Calculated properties

At the ωB97X-D3(BJ) level, the reaction of Mo(OH)$_2$Cl$_3$ with H$_2$O to form Mo(OH)$_3$Cl$_2$ and HCl in the gas phase shows a reaction entropy change ΔS at 298 K and a pressure of 1 bar of -8.2 J/(mol K) and a ΔZPE of reaction of -5.2 kJ mol⁻¹.

At the ωB97X-D3(BJ) level, the gas-phase oxidative addition Ir(Me-amd)(CO)2 + Si2H6 → Ir(Me-amd)(SiH3)2(CO)2 (Me-amd: N,N'-dimethylacetamidinate) shows a reaction entropy change ΔS at 298 K and a pressure of 1 bar of -171.3 J/(mol K) and a ΔZPE of reaction of 8.0 kJ mol⁻¹.